DFT results

formula	space group	case	method	remark	result
trigonal magnesium aluminum telluride (Mg2Al2Te5)	P-3m1	-	r2SCAN+D3(BJ)	-	formation enthalpy -0.7 eV/atom
Ag3BiSe4	I-42m	-	PET-OMat-S (machine-learned potential)	-	formation enthalpy -0.1 eV/atom
cubic intermetallic MgLa3Ru	Pm-3m	-	r2SCAN-L	-	average volume per atom 34 Å³ per atom
LiPt4Ni2Pd2	Imm2	-	PET-OMat-S (machine-learned potential)	without LO-TO splitting	highest optical phonon frequency at Γ 426 cm^-1
trigonal potassium vanadium bromide (KV2Br6)	P-31m	FM	hybrid DFT (HSE06)	-	maximum spin magnetic moment on a single atom 2.379 μB
orthorhombic CH3Cl3Sn	Pnma	shear strain of +1.2% between the [001] and [010] directions	r2SCAN+D3(BJ)	doubtful	hole effective mass (harmonic mean over directions) 1.427 mₑ
Ir5Pd	P4/mmm	-	r2SCAN+rVV10	-	density of states N(E) averaged over approximately EF ± 0.2 eV 1.003 states/eV per atom
monoclinic silver magnesium sulfide (Ag2MgS2)	P21/c	-	DFT (PBEsol)	-	bulk modulus K 68 GPa
tetragonal intermetallic Y2Cu4Bi5	I4/mmm	-	PET-OMAD-S (machine-learned potential)	without LO-TO splitting	highest optical phonon frequency at Γ 172 cm^-1
In6N2P3Sb	Pm	-	MACE-MPA-0 (machine-learned potential)	-	formation enthalpy 0.0 eV/atom
tetragonal yttrium cobalt nickel germanide (Y2CoNi4Ge3)	P-4m2	-	DFT (r2SCAN)	doubtful	net magnetic moment μ 0.2 μB per atom
cubic nickel fluoride (NiF3)	Pm-3m	same cell size and shape as TiF3	DFT (PBEsol)	-	net magnetic moment μ 0.4 μB per atom